Task: estimate the r2SCAN+rVV10 result for dicobalt hexacarbonyl tert-butylacetylene adsorbed on Ru(0001), with a quarter layer of O in hcp hollows (2×2) (coverage 0.57 per nm², intact) (remark: partly dissociated, with a bond stretched by over 18%; at best metastable, as a reacted form is lower in r2SCAN+rVV10; a bond of the surface opens).
Answer: shortest bond from adsorbate Co to surface Ru 2.51 Å, shortest bond from adsorbate C to surface Ru 2.06 Å, shortest bond from adsorbate O to surface Ru 2.10 Å, shortest bond from adsorbate C to surface O 1.30 Å, largest change in Co-Co bond length on adsorption 0.580 Å and largest change in Co-C bond length on adsorption 0.375 Å